formula, space group, system, method, remark, result
the reaction C2H4* → CH2CH* + H* on Ni-terminated δ-Ni2Si(100) (axes b < a < c), -, -, harmonic transition-state theory on rev-vdW-DF2, this method missed its lab check on barriers, "log10 of the rate constant of the forward reaction in s⁻¹ at 200 °C 3.8; log10 of the rate constant of the forward reaction in s⁻¹ at 300 °C 5.3; log10 of the rate constant of the forward reaction in s⁻¹ at 400 °C 6.4; log10(k_rev/s⁻¹) at 300 °C, per site at unit coverages 9.4; log10 of the reactive sticking coefficient at 300 °C -0.1"
gaseous BCl2(OMe)⁺, -, "doublet, cation of: dichloro(methoxy)borane", ωB97X-D3(BJ), -, net Hirshfeld charge on the B atom 0.31 e; minimum Hirshfeld charge on a single Cl atom 0.26 e; maximum Cl partial atomic charge (Hirshfeld) 0.30 e; Hirshfeld partial charge on the methoxido ligand 0.13 e; Hirshfeld spin on B 0.02; lowest Hirshfeld spin population on a single Cl atom 0.46
ZB InAs, -, Rh_In, r²SCAN+rVV10, -, Bader charge on Rh for defect charge state q = +1 -0.03 e
"Cl-substituted a-Al2O3 (initially bare, 7.2 O nm⁻² replaced, 2 Cl for each)", -, "removal of one surface atom as AlCl3(g), 1.11 nm² cell", RPBE//r²SCAN+rVV10, "not checked against measurements; a rebuilt layer, which a real surface needn't reach; an upper bound; one patch of a glass that a learned potential made", "removal energy of the most easily removed site found, with surface species providing any ligands 0.27 eV"
TiN, Fm-3m, "cleavage on the (111) plane, cut between atomic planes 1.22 Å apart, with N outermost on one side and Ti on the other", r²SCAN+rVV10 on r²SCAN geometries, not checked against measurements; r2SCAN probably overstates the clean faces' magnetism, relaxed work of separation W_sep in the 1×1 surface cell (both surfaces combined) 7.72 J m⁻²; unrelaxed work of separation (both surfaces combined) 11.16 J m⁻²; maximum traction under rigid separation (estimated at the r2SCAN peak-traction opening) 69.4 GPa
an O vacancy near the interface of SiO2 on the polar faces of 4H-SiC, -, "2.6 Å into the amorphous SiO2 from interface 1, the Si face, (0001), of 4H-SiC against SiO2, at a site bonded to 2 Si, Fermi level at the VBM of 4H-SiC, against O2 molecules", HISS, one site in one model; not checked against measurements, E_f (q = 0) 5.80 eV
4H-SiC(000-1) with an adlayer of H, -, "reaction Al(CH3)3(g) + H* → Al(CH3)2* + CH4(g) (exchange with a surface group; the two bonds swap partners) at a surface C atom, 0.98 nm² cell", HSE06-D3(BJ)//r²SCAN+rVV10 with a ωB97M-V cluster correction, not checked against measurements, "binding energy of the reactant to the surface (negative if bound) -0.55 eV; reaction energy with reactants and products at infinite separation -0.80 eV; ΔE (separated reactants → adsorbed products, before desorption) -0.98 eV; volatile by-product desorption energy 0.18 eV"
a-Ga-Zn-O (cation ratio Ga:Zn = 2:1), -, "O atom (bonded to 3 Ga at 1.78 to 1.93 Å), defect-free, quenched sample 1", LAK on r²SCAN geometries, such values missed their lab check; a learned potential made the glass, ¹⁷O NMR quadrupolar coupling parameter C_Q 4.86 MHz
gas-phase reaction TaCl4 → TaCl3 + Cl, -, -, PBE0-D3(BJ), a ground state's spin is unsure, ΔHr(T = 298 K) 430.7 kJ/mol; reaction entropy ΔS at T = 298 K and p = 1 bar 125 J/(mol K)
gas-phase reaction SiCl3(NiPr2) → SiHCl3 + iPrN=CMe2, -, -, transition-state theory on CCSD(T)//PBE0-D3(BJ), not checked against measurements, log10 k∞ (s⁻¹) at 200 °C -18.1; log10 k∞ (s⁻¹) at 300 °C -12.6; log10 k∞ (s⁻¹) at 400 °C -8.8
"InGaZnO4 (amorphous, low density, 5.24 g/cm³)", -, "O atom (neighbours In at 2.12 Å (which has 4 O), In at 2.15 Å (5 O), Zn at 2.15 Å (4 O); 2.22 Å from the defect) at an O vacancy (charge +2; the missing O was bonded to 1 In, 1 Ga and 1 Zn; nearest metals In at 1.8 Å, Zn at 2.1 Å, Ga at 2.5 Å, Zn at 2.8 Å and Zn at 3.1 Å)", LAK ΔSCF on r²SCAN geometries, "not checked against measurements; a learned potential made the glass; includes a lasting rearrangement of the glass; without the cell's charged background, about 0.2 eV higher per unit of positive charge", O 1s core-level binding energy shift relative to the O average in the defect-free film 0.29 eV
aqueous equilibrium [Bi(C3H4N2)(H2O)7]³⁺ ⇌ [Bi(C3H4N2)(OH)(H2O)4]²⁺ + 2 H2O + H⁺, -, "ligand, in any protonation state: pyrazole", r²SCAN-D4/SMD//B3LYP-D4 with 12 explicit outer waters, the same calculation in ωB97M-V/SMD missed its lab check; the method's mean absolute error on like measurements is 2.6 log units, "dissociation constant (pKa, 25 °C) 1.8"